* the first transition state in the aqueous cleavage of the Si-O bond of Si(CH3)-O at a corner of the cage Si4O6, whose other corners bear H (a cluster model of a low-k organosilicate) by HF with H3O⁺, 3 further explicit waters, etchant at 1 mol/L, its parts already together, associative path; at this point: Si-F forms and 2 H transfers: B3LYP-D4/C-PCM Si–O distance to the leaving group 1.731 Å, imaginary-mode frequency νi (magnitude) 227 cm-1, internuclear distance of the nascent Si–F bond 2.127 Å, angle between the forming bond and the leaving-group bond 178 deg
* perovskite SrTiO3, (110) film clamped to the lattice of SrMoO3, space group P1, pseudocubic axes a ≤ b, single domain at 0 K and fixed strain: r²SCAN+rVV10 with PBEsol's Born charges and ε∞ (remark: this method missed its lab check; seems to include a switch that may be irreversible; the cell is polar, so this may be a frozen ferroelectric's response; its symmetry isn't settled; omits the quantum motion that keeps real SrTiO3 non-polar) through-thickness large-signal dielectric constant κ for a ±1 MV/cm field swing 257, field-induced polarization perpendicular to the film at 1 MV/cm, for the stiffer field polarity 22.01 μC/cm², energy-storage density W at 1 MV/cm normal to the film in the stiffer sense 6.07 J/cm³
* wurtzite ZnO [P63mc], Nb on Zn's site: HSE06 ZPL energy for hole capture by the +2 charge state 2.20 eV, Franck–Condon shift for hole capture at charge +2 1.13 eV, average vibrational quantum for hole capture by a center of charge +2 71 meV, Huang–Rhys factor (lower bound) for hole capture in the +2 charge state 15.8, classical activation barrier to radiationless hole capture at a centre of charge +2 0.25 eV, PL band maximum ħω_max for radiative capture of a VBM hole in charge state +2 1.07 eV
* uncovered (111) face of CoSi2 with a terminal silicon–cobalt–silicon trilayer, surface Co atom (bonded to 7 Si, and to Si of the adsorbate; 0.4 Å below the adsorbate-free surface's top heavy atom) beside reacted SiHMe3 (split into C3H9Si (on Co) and H (on Co and Si)), coverage = 0.91/nm2: r²SCAN ΔSCF on r²SCAN+rVV10 geometries (remark: its lab check passed, but had no case like this; other products may be lower) ΔBE(Co 2p3/2) vs. the substrate peak -0.03 eV, Co 2p3/2 BE shift from the substrate line (initial-state part only) 0.11 eV, final-state relaxation term in BE(Co 2p3/2) − BE(substrate Co 2p3/2) -0.14 eV
* amorphous SiO2 with 4.1 OH per nm², carrying the product of O-H* + Mo(C6H6)2 → O-Mo(C6H6)(C6H6·H)*, reaction Mo(C6H6)(C6H6·H)* + H2 → Mo(C6H6·H)(H2)* + C6H6 (with further changes of bonds, with the co-reactant's H-H bond parted), supercell area of 1.45 nm²: r²SCAN+rVV10 (remark: not checked against measurements; one patch of a glass that a learned potential made; other bonds change too; the precursor's own reaction is doubtful; the slab has a lower form) ΔE, separated reactants → separated products 1.17 eV
* gas-phase reaction Ta(CF3)Cl4 → Ta(CF3)Cl3 + Cl: PBE0-D3(BJ) interatomic distance from tantalum to the chlorine atom of the leaving ligand in the reactant 2.285 Å, overall Wiberg-Mayer bond order between the leaving ligand and the rest of the complex 1.01, relaxed force constant of the breaking bond 257 N/m, Bader charge of the leaving ligand in the reactant -0.51 e, electronic dissociation energy to frozen fragments 444 kJ mol⁻¹
* zinc-blende GaAs [F-43m], F on As's site, neutral, F relaxed off the site, like an interstitial beside a vacancy, 1e20 defects/cm³: r²SCAN + T-matrix and Boltzmann transport (remark: this method missed its lab check) mean phonon relaxation rate due to defect scattering at 0.5 THz 0.12 ns⁻¹, mean phonon relaxation rate due to defect scattering at 1 THz 2.3 ns⁻¹, mean phonon relaxation rate due to defect scattering at 1.5 THz 24 ns⁻¹, mean phonon relaxation rate due to defect scattering at 2 THz 61 ns⁻¹, mean phonon relaxation rate due to defect scattering at 3 THz 82 ns⁻¹, mean phonon relaxation rate due to defect scattering at 4 THz 130 ns⁻¹
* reaction TeO2(OH)(g) + e⁻ → TeO(OH)⁻(g) + O(g): CCSD(T)//ωB97X-D3(BJ) (remark: not checked against measurements) thermochemical threshold at 0 K 0.84 eV
* B2 AuZn [Pm-3m], r2SCAN structure: PBEsol (remark: the lattice has imaginary phonons at 295 K in one or more functionals) average Fermi velocity 14.9 ×10⁵ m/s
* Co(0001) (clean surface), reaction [C6H5N]H* + MoO2Cl2 → [C6H5N]MoOCl2(OH)* at a full inhibitor layer of aniline (bound by aniline → C6H6N* + ½ H2; 2.0 per nm²), less one molecule per cell,, supercell area of 1.47 nm²: optB88-vdW//r²SCAN+rVV10 (remark: not checked against measurements; other bonds change too) final-state energy with products adsorbed, relative to reactants at infinite separation -2.95 eV
* a regular In-O bond near the interface of amorphous HfO2 on amorphous In2O3, 1.1 Å into the amorphous In2O3 from interface 2, total charge 0, reaction: In-O + H2 → In-H + H-O: r2SCAN (remark: one path at one site in one model; an end point may not be fully relaxed; only H's modes are counted; not checked against measurements) ZPE correction to Ea,fwd with ordinary hydrogen (protium) -0.064 eV, ZPE correction to the forward barrier (D) -0.045 eV, zero-point energy correction to the reverse barrier for hydrogen -0.136 eV, zero-point energy correction to the reverse barrier for deuterium -0.096 eV, zero-point energy correction to the reaction energy, with hydrogen 0.072 eV, ZPE correction to the reaction energy (D) 0.051 eV
* gas-phase fragmentation of RuCl2⁺ to Cl⁺ and neutral RuCl: ωB97M-V//ωB97X-D3(BJ) (remark: not checked against measurements) ΔE of dissociation at 0 K 7.02 eV
* Ta [Im-3m], free-standing 1.33 nm diameter [110] nanowire, 36 atoms per repeat: RPBE on rescaled r²SCAN geometries (remark: functionals differ widely on its moments) maximum atomic magnetic moment 0.11 Bohr magnetons, minimum atomic magnetic moment m_min (negative when opposite to the largest moment) 0.00 Bohr magnetons, signed sum of atomic magnetic moments in the 36-atom cell 0.90 Bohr magnetons
* CH3CCH adsorbed on the Si-terminated C54 TiSi2(111) surface: rev-vdW-DF2 (remark: this method missed its lab check) adsorbate binding energy (negative = attractive) -2.35 eV, formation energy referenced to gas-phase CH4 and H2 2.48 eV
* Ru [P6_3/mmc], atomic N_ads on the (0001) face, (01-19) vicinal slab, no reconstruction, alternating A/B steps, avg. terrace width 10.5 Å, coverage: 1 N per 8.1 Å of step, site: hcp at B step (close-packed, triangular microfacet), N-Ru bonds: 2 terrace + 1 step foot: PBEsol height h above the ideal (unrelaxed) step edge -1.06 Å, lateral position relative to the bulk-terminated step edge (lower-terrace side positive) 2.42 Å, shortest N-Ru interatomic distance 1.91 Å
* rhombohedral YOF [R-3m], interstitial As: DD-RSH-CAM (remark: a lower state may be missing; the host's gap may be too wide; this method missed its lab check) (-/+) level relative to the valence band maximum 4.88 eV, (-/+) level's depth below the conduction band minimum 3.65 eV